{"formula": "monoclinic ZrO2", "sg": "P21/c", "case": "Rh on Zr's site, net spin 1 μB at charge 0 and 0 μB at charge -1", "xc": "HISS", "mass-weighted displacement ΔQ between the charge states (0/-1) [amu^½ Å]": 1.27, "largest displacement of an atom between the charge states (0/-1) [Å]": 0.11}
{"formula": "c-indium oxide", "case": "S_O center, net spin 0 μB at charge +2 and 1 μB at charge +1", "xc": "DD-r2SCAN", "remark": "one charge is never the lowest (negative U)", "mass-weighted displacement ΔQ between the charge states (+2/+1) [amu^½ Å]": 5.01, "largest displacement of an atom between the charge states (+2/+1) [Å]": 0.44}
{"formula": "indium phosphide (InP)", "case": "Ir_In center, net spin 1 μB at charge +1 and 2 μB at charge 0", "xc": "DFT-r2SCAN", "remark": "the spin is unsure", "mass-weighted displacement ΔQ between the charge states (+1/0) [amu^½ Å]": 2.39, "largest displacement of an atom between the charge states (+1/0) [Å]": 0.10}
{"formula": "alpha-quartz SiO2", "sg": "P3221", "case": "S on O's site next to a vacancy of O, net spin 1 μB at charge +1 and 0 μB at charge 0, in a metastable form at charge 0", "xc": "DFT-r2SCAN", "remark": "one charge is never the lowest (negative U)", "mass-weighted displacement ΔQ between the charge states (+1/0) [amu^½ Å]": 2.68, "largest displacement of an atom between the charge states (+1/0) [Å]": 0.38}
{"formula": "β-silicon nitride", "case": "P_Si-H_i, net spin 0 μB at charge +2 and 1 μB at charge +1, in a metastable form at charge +2", "xc": "DFT-HSE06", "remark": "it has rearranged away from the named sites; one charge is never the lowest (negative U); the pair isn't bound at some charges", "mass-weighted displacement ΔQ between the charge states (+2/+1) [amu^½ Å]": 1.90, "largest displacement of an atom between the charge states (+2/+1) [Å]": 1.16}
{"formula": "CuAu-I ordered In0.5Ga0.5As", "sg": "P-4m2", "case": "Ga_As center, net spin 0 μB at charge 0 and 1 μB at charge -1", "xc": "HISS", "mass-weighted displacement ΔQ between the charge states (0/-1) [amu^½ Å]": 4.37, "largest displacement of an atom between the charge states (0/-1) [Å]": 0.18}
{"formula": "V_N near the SiO2/Si3N4 interface", "case": "6.2 Å into the amorphous Si3N4 from interface 2, at a site bonded to 3 Si", "xc": "DFT-HSE06", "remark": "one site in one model; the glass itself may hold the carrier; a nearby site is lower; a lower state of another sort isn't counted; includes a wider rearrangement of the stack; not converged with the cell's size; this method missed its lab check; includes rebonding", "mass-weighted displacement ΔQ between the charge states (+3/+1) [amu^½ Å]": 13.7}
{"formula": "wurtzite ZnO", "sg": "P63mc", "case": "Pd on Zn's site, net spin 3 μB at charge +1 and 2 μB at charge 0", "xc": "DD-r2SCAN", "mass-weighted displacement ΔQ between the charge states (+1/0) [amu^½ Å]": 2.72, "largest displacement of an atom between the charge states (+1/0) [Å]": 0.21}
{"formula": "IGZO (InGaZnO4)", "sg": "P2/m", "case": "Hf_In-V_O, with its cations ordered, on the In site with 6 O neighbours at a mean 2.19 Å and the O site with 1 Ga + 3 In neighbours at a mean 2.15 Å, net spin 0 μB at charge +3 and 1 μB at charge +2", "xc": "DD-r2SCAN", "remark": "one charge is never the lowest (negative U); the pair isn't bound at some charges", "mass-weighted displacement ΔQ between the charge states (+3/+2) [amu^½ Å]": 4.20, "largest displacement of an atom between the charge states (+3/+2) [Å]": 0.21}
{"formula": "monoclinic hafnium oxide", "sg": "P21/c", "case": "Te_O center, on the O site with 4 Hf neighbours at a mean 2.20 Å, net spin 1 μB at charge +5 and 0 μB at charge +4, in a metastable form at charge +4", "xc": "DFT-HSE06", "remark": "it has rearranged away from the named sites; one charge is never the lowest (negative U); an unsure charge correction", "mass-weighted displacement ΔQ between the charge states (+5/+4) [amu^½ Å]": 3.37, "largest displacement of an atom between the charge states (+5/+4) [Å]": 0.27}
{"formula": "diamond cubic Si", "sg": "Fd-3m", "case": "Be on Si's site, net spin 0 μB at charge 0 and 1 μB at charge -1", "xc": "HISS", "remark": "the spin is unsure", "mass-weighted displacement ΔQ between the charge states (0/-1) [amu^½ Å]": 1.55, "largest displacement of an atom between the charge states (0/-1) [Å]": 0.23}
{"formula": "gallium nitride (GaN)", "case": "Sc_Ga-V_N, net spin 0 μB at charge +3 and 1 μB at charge +2, in a metastable form at charge +3", "xc": "HISS", "remark": "the pair isn't bound at some charges", "mass-weighted displacement ΔQ between the charge states (+3/+2) [amu^½ Å]": 3.31, "largest displacement of an atom between the charge states (+3/+2) [Å]": 0.22}
{"formula": "alpha-Al2O3", "sg": "R-3c", "case": "Pd on Al's site, net spin 1 μB at charge 0 and 2 μB at charge -1", "xc": "DFT-r2SCAN", "mass-weighted displacement ΔQ between the charge states (0/-1) [amu^½ Å]": 1.59, "largest displacement of an atom between the charge states (0/-1) [Å]": 0.12}
{"formula": "monoclinic Ga2O3", "case": "substitutional Tc impurity at the Ga site, on the Ga site with 4 O neighbours at a mean 1.84 Å, net spin 1 μB at charge +3 and 2 μB at charge +2, in a metastable form at charge +2", "xc": "DFT-HSE06", "mass-weighted displacement ΔQ between the charge states (+3/+2) [amu^½ Å]": 2.15, "largest displacement of an atom between the charge states (+3/+2) [Å]": 0.10}
{"formula": "vacant O site near the interface of SiO2 on both polar faces of GaN", "case": "5.8 Å into the amorphous SiO2 from interface 1, the Ga face, (0001), of GaN against SiO2, at a site bonded to 2 Si", "xc": "DFT-HSE06", "remark": "one site in one model; not converged with the cell's size; this method missed its lab check; includes rebonding", "mass-weighted displacement ΔQ between the charge states (+2/0) [amu^½ Å]": 29.1}
{"formula": "gallium arsenide (GaAs)", "case": "Cr_Ga center, net spin 2 μB at charge +1 and 3 μB at charge 0", "xc": "DD-r2SCAN", "remark": "may be a broken-symmetry spin state", "mass-weighted displacement ΔQ between the charge states (+1/0) [amu^½ Å]": 2.51, "largest displacement of an atom between the charge states (+1/0) [Å]": 0.13}
{"formula": "4H-SiC", "sg": "P63mc", "case": "Au on Si's site, on the hexagonal site of Si, net spin 3 μB at charge 0 and 2 μB at charge -1", "xc": "DFT-r2SCAN", "mass-weighted displacement ΔQ between the charge states (0/-1) [amu^½ Å]": 1.00, "largest displacement of an atom between the charge states (0/-1) [Å]": 0.06}
{"formula": "zinc-blende Si0.5Ge0.5", "case": "B_Si-V_Ge, an ordered alloy, net spin 1 μB at charge 0 and 0 μB at charge -1", "xc": "DFT-r2SCAN", "remark": "the same atoms are lower as another defect; the spin is unsure", "mass-weighted displacement ΔQ between the charge states (0/-1) [amu^½ Å]": 5.21, "largest displacement of an atom between the charge states (0/-1) [Å]": 0.53}
{"formula": "vacant O site near the boundary between non-crystalline HfO2 and non-crystalline InGa3Zn2O8", "case": "6.3 Å into the amorphous InGa3Zn2O8 from interface 1, at a site bonded to 2 Ga + 1 In", "xc": "DFT-HSE06", "remark": "one site in one model; the glass itself may hold the carrier; a nearby site is lower; a lower state of another sort isn't counted; a lower structure may be missing; this method missed its lab check; includes rebonding", "mass-weighted displacement ΔQ between the charge states (+2/0) [amu^½ Å]": 24.3}
{"formula": "germanium (Ge)", "case": "C_Ge-V_Ge, net spin 1 μB at charge -1 and 2 μB at charge -2", "xc": "DD-r2SCAN", "remark": "the spin is unsure; depends on the cell's size", "mass-weighted displacement ΔQ between the charge states (-1/-2) [amu^½ Å]": 2.09, "largest displacement of an atom between the charge states (-1/-2) [Å]": 0.10}
{"formula": "H_i near the m-HfO2(001)/a-SiO2 interface", "case": "0.9 Å into the amorphous SiO2 from interface 1, bonded to 1 O at charge +1, bonded to 1 Si at charge -1", "xc": "DFT-HSE06", "remark": "one site in one model; this method missed its lab check; includes rebonding", "mass-weighted displacement ΔQ between the charge states (+1/-1) [amu^½ Å]": 13.5}
{"formula": "vacant O site near the boundary between non-crystalline Al2O3 and non-crystalline In3GaZn2O8", "case": "2.0 Å into the amorphous Al2O3 from interface 1, at a site bonded to 2 Al + 1 In", "xc": "DFT-HSE06", "remark": "one site in one model; one charge is only metastable; a nearby site is lower; a lower state of another sort isn't counted; includes a wider rearrangement of the stack; not converged with the cell's size; a lower structure may be missing; this method missed its lab check; includes rebonding", "mass-weighted displacement ΔQ between the charge states (+2/0) [amu^½ Å]": 43.0}
{"formula": "cubic diamond (carbon)", "case": "F_C center, net spin 2 μB at charge -1 and 1 μB at charge -2", "xc": "DFT-r2SCAN", "remark": "one charge would lose its carrier to a band", "mass-weighted displacement ΔQ between the charge states (-1/-2) [amu^½ Å]": 0.47, "largest displacement of an atom between the charge states (-1/-2) [Å]": 0.10}
{"formula": "interstitial H atom near the interface of Al2O3 with GaN(0001)", "case": "0.6 Å into the amorphous Al2O3 from interface 1, the Ga face, (0001), of GaN against Al2O3, bonded to 1 O at charge +1, bonded to 1 Al at charge -1", "xc": "DFT-HSE06", "remark": "one site in one model; one charge is only metastable; its depth differs with its charge; this method missed its lab check; includes rebonding", "mass-weighted displacement ΔQ between the charge states (+1/0) [amu^½ Å]": 6.4}